Calculated properties

Task: estimate the r²SCAN result for MgNiRh4Al2 (P4/mmm, no. 123).
Answer: interband ε2 (0.5 eV) 26, interband ε2 (0.75 eV) 27, interband ε2 (1 eV) 35, interband ε2 (1.25 eV) 40, interband ε2 (1.5 eV) 32 and interband ε2 (2 eV) 25

Q: What does r²SCAN give for Ir8In (I4/mmm, no. 139)?
A: The interband ε2 (3 eV) is 21 and the interband ε2 (5 eV) is 7.1.

Q: What does r²SCAN give for cubic VFeSb?
A: The interband ε2 (3 eV) is 22 and the interband ε2 (5 eV) is 9.4.

Task: estimate the r²SCAN result for Fe12NiGe3 (Pm-3m, no. 221).
Answer: interband ε2 (0.5 eV) 68, interband ε2 (0.75 eV) 30, interband ε2 (1 eV) 25, interband ε2 (1.25 eV) 20, interband ε2 (1.5 eV) 20 and interband ε2 (2 eV) 23

Task: estimate the r²SCAN result for Sr2Cu4Zn5 (C2/m, no. 12).
Answer: interband ε2 (3 eV) 5.5 and interband ε2 (5 eV) 3.8

Task: estimate the r²SCAN result for Sc2CoAu (P4/mmm).
Answer: interband ε2 (3 eV) 11 and interband ε2 (5 eV) 5.5

Q: What does r²SCAN give for Bi2HgNpO8 (Cmmm, no. 65)?
A: The interband ε2 (3 eV) is 5.2 and the interband ε2 (5 eV) is 5.2.

Q: What does r²SCAN give for ScMgNiCu (F-43m, no. 216)?
A: The interband ε2 (0.5 eV) is 119, the interband ε2 (0.75 eV) is 26, the interband ε2 (1 eV) is 12, the interband ε2 (1.25 eV) is 7.2, the interband ε2 (1.5 eV) is 7.1 and the interband ε2 (2 eV) is 8.8.

Task: estimate the r²SCAN result for Ru2TaAl (P4/mmm).
Answer: interband ε2 (3 eV) 28 and interband ε2 (5 eV) 13

Task: estimate the r²SCAN result for TiNiCuGa (F-43m, no. 216).
Answer: interband ε2 (3 eV) 13 and interband ε2 (5 eV) 8.9

Task: estimate the r²SCAN result for Y5Si2B8 (P4/mbm, no. 127).
Answer: interband ε2 (3 eV) 12 and interband ε2 (5 eV) 8.4

Q: What does r²SCAN give for YNi2CuGa4 (R-3m)?
A: The interband ε2 (3 eV) is 15 and the interband ε2 (5 eV) is 10.

Q: What does r²SCAN give for LaRuPdGe2 (I-4m2, no. 119)?
A: The interband ε2 (3 eV) is 12 and the interband ε2 (5 eV) is 9.8.

Q: What does r²SCAN give for LaNiIrAs2 (P4/nmm, no. 129)?
A: The interband ε2 (3 eV) is 12 and the interband ε2 (5 eV) is 9.6.

Task: estimate the r²SCAN result for NiCo8S8 pentlandite.
Answer: interband ε2 (3 eV) 7.6 and interband ε2 (5 eV) 2.0

Task: estimate the r²SCAN result for HfZrRhPd (F-43m).
Answer: interband ε2 (3 eV) 6.5 and interband ε2 (5 eV) 13